First-principles data

According to r2SCAN meta-GGA, a (116) slab of tetragonal GdBe<sub>2</sub>Ge<sub>2</sub> (I4/mmm) has a specific surface energy of 0.79 J m⁻². At the r²SCAN+rVV10 level, In4W6N9 (P-62m) shows an average volume per atom of 14.5 Å³/atom. According to RPBE, a (001) slab of orthorhombic iron monoboride (FeB) (Pccn) (slab: large) has an E<sub>ads</sub>(H) from RPBE of 0.19 eV. According to r²SCAN+rVV10, a (011) slab of orthorhombic Na<sub>4</sub>TiTeSe<sub>3</sub> (Pnma) has a specific surface energy of 0.37 J m⁻². At the r2SCAN meta-GGA level, triclinic KCu<sub>7</sub>S<sub>4</sub> (P1) shows a magnetic moment per atom of 0.00 μ_B/atom. According to r²SCAN+rVV10, orthorhombic Gd<sub>3</sub>NSe<sub>3</sub> (Pnma) has a bulk modulus B<sub>0</sub> of 66 GPa. At the r2SCAN meta-GGA level, monoclinic Zr<sub>12</sub>Ni<sub>13</sub>Si<sub>11</sub> (Pm) shows a ΔE<sub>f</sub> of -0.88 eV/atom. At the HSE06 hybrid DFT level, LaW2AsO9 (C2/c) shows a computed minimum direct band gap of 5.12 eV and a computed electronic band gap E<sub>g</sub> with SOC included of 5.06 eV. At the r2SCAN meta-GGA level, triclinic MgSnF<sub>4</sub> (P-1) shows an elastic shear modulus of 33 GPa and an elastic modulus (E) of 76 GPa. According to r²SCAN+rVV10, a (021) slab of orthorhombic Cs<sub>2</sub>NaTaSe<sub>4</sub> (Fddd) has a specific surface energy of 0.21 J m⁻². At the r²SCAN+rVV10 level, tetragonal Al<sub>4</sub>SnSb<sub>2</sub>Te (I-4) shows a magnetic moment per atom of 0.00 μ_B/atom. According to HSE06 hybrid DFT, tetragonal NaCa<sub>2</sub>YO<sub>4</sub> (I4<sub>1</sub>/amd) has a computed bandgap of 5.48 eV. At the HSE06 hybrid DFT level, monoclinic Mg<sub>3</sub>In<sub>4</sub>Se<sub>9</sub> (C2) shows a computed bandgap of 2.19 eV. At the r2SCAN meta-GGA level, trigonal Ti<sub>11</sub>VSi<sub>6</sub> (P-31m) shows a ΔE<sub>f</sub> of -0.64 eV/atom. According to r2SCAN meta-GGA, rhombohedral KSc<sub>4</sub>GeS<sub>4</sub> (R-3m) has a magnetic moment per atom of 0.00 μ_B/atom. At the r2SCAN meta-GGA level, orthorhombic BiV<sub>3</sub>O<sub>9</sub> (C222<sub>1</sub>) shows a magnetic moment per atom of 0.00 μ_B/atom.